r2SCAN with HSE06 band edges run on hexagonal gallium(III) sulfide, point defect P(S), site 6a at 0.0 0.35 0.87 finished: unpaired-electron count n_unp at a net charge of +1 = 0.00, unpaired-electron count n_unp at a net charge of 0 = 1, unpaired-electron count n_unp at a net charge of -1 = 0.00